W(110), with half a layer of O in threefold hollows (2×1), C atom (in C2H5S; bonded to 2 H, C and S) of reacted EtSH (split into C2H5S (on W) and H (on W)), coverage 0.88 per nm² / r²SCAN+rVV10 (remark: other products may be lower) / d_C-H 1.09 Å / C-C bond distance 1.51 Å / d_C-S 1.86 Å / height relative to the topmost heavy atom of the surface before adsorption 2.4 Å
clean m-ZrO2(-111), C atom (bonded to 3 H and C; one of 2 alike) of intact adsorbed acetone, coverage 0.75 × 10¹⁴ cm⁻² / r²SCAN+rVV10 (remark: a bond of the surface opens) / d_C-H 1.09 Å / C-C bond distance 1.52 Å / height relative to the topmost heavy atom of the surface before adsorption 2.3 Å
silanol-terminated SiO2 (α-cristobalite, (101) face) with 4.9 single ≡Si–OH sites per nm², C atom (in C3H9ClSbSeSi; bonded to 3 H and Si; one of 3 alike) of the adsorbed product of the step O-SbCl2* + Se(SiMe3)2 → O-SbCl(Se(SiMe3))* + SiMe3Cl (earlier: SbCl3 binds at O-H and loses Cl as HCl), coverage 0.61 × 10¹⁴ cm⁻² / r²SCAN+rVV10 (remark: the product may have lower forms) / d_C-H 1.09 Å / d_C-Si 1.86 Å / height relative to the topmost heavy atom of the surface before adsorption 4.1 Å
bare Co(0001), C atom (bonded to H, 2 C and Co; one of 2 alike) of intact adsorbed CoCp2, coverage 1.19 per nm² / r²SCAN+rVV10 (remark: partly dissociated, with a bond stretched by over 18%; at best metastable, as a reacted form is lower) / d_C-H 1.08 Å / shortest C–C bond 1.42 Å / max. C-C bond distance 1.43 Å / d_C-Co 2.12 Å / height relative to the topmost heavy atom of the surface before adsorption 3.3 Å
partially F-terminated AlN(0001) (three F to every four top Al atoms), C atom (bonded to H, N and C; C-N 1.35 Å, C-C 1.37 Å) of intact adsorbed pyridine, coverage 1.00 × 10¹⁴ cm⁻² / r²SCAN+rVV10 (remark: the slab has an unscreened polarization field; a bond of the surface opens) / d_C-H 1.09 Å / height relative to the topmost heavy atom of the surface before adsorption 0.7 Å
non-passivated (11-20) surface of 4H-SiC, C atom (bonded to H and 2 C, and to C of the surface) of intact adsorbed aniline, coverage 0.93 × 10¹⁴ cm⁻² / r²SCAN+rVV10 / d_C-H 1.09 Å / shortest C–C bond 1.57 Å / max. C-C bond distance 1.59 Å / C–C_surf bond length 1.64 Å / height relative to the topmost heavy atom of the surface before adsorption 1.2 Å
amorphous HfO2 with 6.7 F atoms/nm², C atom (bonded to 3 H and C; one of 2 alike) of intact adsorbed acetylacetone (enol), coverage 0.84 × 10¹⁴ cm⁻² / r²SCAN+rVV10 (remark: one small patch, and a learned potential made the glass; the surface is metastable, as it has a lower form) / d_C-H 1.09 Å / C-C bond distance 1.48 Å / height relative to the topmost heavy atom of the surface before adsorption 0.1 Å
bare Ge(100) in the p(2×2) buckled-dimer reconstruction, C atom (bonded to H, 2 C and Zr; one of 5 alike) of intact adsorbed ZrCp(NMe2)3, coverage 0.78 × 10¹⁴ cm⁻² / r²SCAN+rVV10 / d_C-H 1.08 Å / shortest C–C bond 1.41 Å / max. C-C bond distance 1.42 Å / d_C-Zr 2.52 Å / height relative to the topmost heavy atom of the surface before adsorption 3.9 Å
bare TiN(100), C atom (bonded to H and C, and to Ti of the surface; one of 2 alike) of intact adsorbed C2H2, coverage 0.86 per nm² / r²SCAN+rVV10 / d_C-H 1.10 Å / C-C bond distance 1.35 Å / distance from adsorbate C to the bonded surface Ti atom 2.16 Å / height relative to the topmost heavy atom of the surface before adsorption 2.1 Å
clean Ir(111), C atom (in C7H9; bonded to H and 2 C, and to Ir of the surface; C-C 1.44 to 1.48 Å, C-surface Ir 2.19 Å; one of 3 alike) of the adsorbed product of the step Ru(EtCp)2 → Ru(EtCp)* + EtCp*, coverage 0.98 × 10¹⁴ cm⁻² / r²SCAN+rVV10 (remark: the product may have lower forms) / d_C-H 1.08 Å / height relative to the topmost heavy atom of the surface before adsorption 2.2 Å
clean Rh(111), C atom (in C2H5N; bonded to 2 H and N, and to Rh of the surface) of the adsorbed product of the step NMe2* → MeN=CH2* + H* (earlier: NMe2 is adsorbed alone), coverage 1.01 × 10¹⁴ cm⁻² / r²SCAN+rVV10 (remark: the product may have lower forms) / d_C-H 1.10 Å / d_C-N 1.44 Å / distance from adsorbate C to the bonded surface Rh atom 2.06 Å / height relative to the topmost heavy atom of the surface before adsorption 2.0 Å
OH-terminated amorphous Ta2O5 (4.7 OH nm⁻²), C atom (in C3H7AlO; bonded to 3 H and C; 1.6 Å above the adsorbate-free surface's top heavy atom) of the adsorbed product of the step O-H* + O-AlMe(OiPr)* → (O)2Al(OiPr)* + CH4 (earlier: AlMe2(OiPr) monomer binds at O-H and loses Me as CH4), coverage 0.79 × 10¹⁴ cm⁻² / r²SCAN+rVV10 (remark: one small patch, and a learned potential made the glass; the surface is metastable, as it has a lower form; the product may have lower forms) / d_C-H 1.09 Å / C-C bond distance 1.52 Å
clean Cu(111), C atom (in CH3; bonded to 3 H, and to 3 Cu of the surface) of the adsorbed product of the step AlMe3 → AlMe2* + Me*, coverage 1.14 × 10¹⁴ cm⁻² / r²SCAN+rVV10 (remark: the product may have lower forms) / d_C-H 1.10 Å / shortest adsorbate–surface C–Cu distance 2.17 Å / maximum C–Cu bond distance to the substrate 2.22 Å / height relative to the topmost heavy atom of the surface before adsorption 1.7 Å
OH-terminated amorphous Al2O3 (7.2 OH nm⁻²), C atom (bonded to 2 H and 2 C; C-C 1.52 to 1.53 Å) of intact adsorbed BuPO3H2, coverage 0.45 × 10¹⁴ cm⁻² / r²SCAN+rVV10 (remark: one small patch, and a learned potential made the glass; the surface is metastable, as it has a lower form) / d_C-H 1.09 Å / height relative to the topmost heavy atom of the surface before adsorption 0.9 Å
hydroxylated anatase TiO2(001), with 4.7 terminal OH per nm², C atom (in C5H9N2, which has no bond to the surface; bonded to H, C and N; one of 2 alike) of reacted 1,3-dimethylimidazol-2-ylidene (turned into C5H9N2 (with H from the slab, with no bond to the surface)), coverage 0.78 per nm² / r²SCAN+rVV10 (remark: the real surface's full reconstruction is left out; other products may be lower) / d_C-H 1.08 Å / C-C bond distance 1.36 Å / d_C-N 1.38 Å / height relative to the topmost heavy atom of the surface before adsorption 1.9 Å
clean NiSi(010) (Pnma setting, b the shortest axis), C atom (bonded to H and 2 C, and to Si of the surface; one of 2 alike) of intact adsorbed CoCp(CO)2, coverage 0.89 × 10¹⁴ cm⁻² / r²SCAN+rVV10 (remark: the thin slab distorts; the surface is metastable, as it has a lower form; partly dissociated, with a bond stretched by over 18%) / d_C-H 1.10 Å / shortest C–C bond 1.55 Å / max. C-C bond distance 1.58 Å / distance from adsorbate C to the bonded surface Si atom 1.91 Å / height relative to the topmost heavy atom of the surface before adsorption 1.7 Å